| Compound | Symmetry | Method | Result |
|---|---|---|---|
| In2Ga2AlP5 | R3m | BEEF-vdW | calculated band gap 0.79 eV |
| NiO2F | C2221 | PBEsol | θ_D from elastic constants 480.5 K |